First-principles data

wurtzite ZnO, Cu atom occupying a Zn lattice site, charge +1, 2 unpaired electrons, no free-carrier scattering, 1e20 defects/cm³; PBEsol (partly with r²SCAN force constants) + T-matrix and Boltzmann transport (remark: the same calculation in r2SCAN missed its lab check on dopants that give free carriers; leaves out scattering by the defect's spin or reorientation; the change in the bonds probably reaches beyond the atoms calculated; from a small supercell, whose images affect the defect strongly; the longest shear waves are probably too slow; sensitive to a small gap between the defect's levels); mean phonon-defect scattering rate from the mass change alone (0.5 THz): 9.9e-06 ns⁻¹; mean phonon-defect scattering rate from the mass change alone (1 THz): 0.00016 ns⁻¹
β-Ga2O3 [C2/m], S atom occupying an O lattice site, threefold (two octahedral Ga neighbors) O site, charge +2, S relaxed off the site, no free-carrier scattering, 1e20 defects/cm³; r²SCAN + T-matrix and Boltzmann transport (remark: this method missed its lab check on dopants that give free carriers); mean phonon-defect scattering rate from the mass change alone (1.5 THz): 0.021 ns⁻¹; mean phonon-defect scattering rate from the mass change alone (2 THz): 0.075 ns⁻¹; mean phonon-defect scattering rate from the mass change alone (3 THz): 0.32 ns⁻¹; mean phonon-defect scattering rate from the mass change alone (4 THz): 3.1 ns⁻¹; mean phonon-defect scattering rate from the mass change alone (6 THz): 12 ns⁻¹
zincblende ZnSe, C atom occupying a Zn lattice site, neutral, 1e20 defects/cm³; HSE06 (partly with r²SCAN force constants) + T-matrix and Boltzmann transport (remark: the same calculation in r2SCAN missed its lab check; from a small supercell, whose images affect the defect strongly); mean phonon-defect scattering rate from the mass change alone (0.5 THz): 0.012 ns⁻¹; mean phonon-defect scattering rate from the mass change alone (1 THz): 0.23 ns⁻¹; mean phonon-defect scattering rate from the mass change alone (1.5 THz): 1.6 ns⁻¹; mean phonon-defect scattering rate from the mass change alone (2 THz): 8.8 ns⁻¹; mean phonon-defect scattering rate from the mass change alone (3 THz): 46 ns⁻¹